N dangling bond (backed by two Si) with added F near the interface of nitrided SiO2 on Si0.75Ge0.25(110) strained to Si, 0.2 Å into the Si0.75Ge0.25 from interface 2 by HSE06 (remark: one site in one model; the defect moves or rebonds away from this site; the site was built around H, so may be tight; a lower structure may be missing; not checked against measurements) -> F binding energy (positive if bound) relative to interstitial F 5.9 Å into amorphous SiO2, Fermi level at the VBM of Si0.75Ge0.25 -2.21 eV, binding energy of F referenced to interstitial F (5.9 Å into the amorphous SiO2), Fermi energy at mid-gap of Si0.75Ge0.25, positive = bound -2.31 eV, binding energy of F relative to an interstitial F 5.9 Å into the amorphous SiO2, EF at the conduction-band minimum of Si0.75Ge0.25 (positive = bound) -2.75 eV